DFT results

1. BaPbIrGe2 (I4mm): r2SCAN enthalpy of formation -0.47 eV per atom
2. tungsten diarsenide (WAs2) (Cmc21): r2SCAN enthalpy of formation -0.02 eV per atom
3. CaMg5GaSn (C2/c): LDA enthalpy of formation -0.21 eV per atom
4. Ga2Al4N5As (Cm): PET-MAD-S 1.6 (machine-learned potential) enthalpy of formation -1.01 eV per atom
5. CuBiO2 (Immm): r2SCAN enthalpy of formation -0.95 eV per atom
6. La3LuSc2O9 (P3m1): LAK (remark: doubtful: it includes the strain energy of another functional's geometry) enthalpy of formation -3.67 eV per atom
7. CeCu3B2 (P6/mmm): LDA (remark: doubtful: it includes the strain energy of another functional's geometry) enthalpy of formation 0.09 eV per atom
8. Ag3In5 (Pmmm): r2SCAN enthalpy of formation 0.03 eV per atom
9. Mn6GaGe (P-6m2): LDA (remark: doubtful: it includes the strain energy of another functional's geometry) enthalpy of formation 0.43 eV per atom
10. Sc2SbO2 (I4/mmm): SevenNet-l3i5 (machine-learned potential) enthalpy of formation -2.50 eV per atom
11. ordered Hf1.5Ti0.5CSe (P-3m1): SevenNet-l3i5 (machine-learned potential) enthalpy of formation -1.15 eV per atom
12. NaHg2GaS4 (Ama2): PBEsol enthalpy of formation -0.52 eV per atom
13. CdIn2GeSb4 (I-42m): MACE-MPA-0 (machine-learned potential) enthalpy of formation -0.04 eV per atom
14. RuAgCo (P3m1): r2SCAN (remark: doubtful: it includes the strain energy of another functional's geometry) enthalpy of formation 0.33 eV per atom
15. Na2TiFCl4 (P4/mmm): HSE06 enthalpy of formation -2.17 eV per atom
16. Ti3Sb (Pm-3n): LAK enthalpy of formation -0.33 eV per atom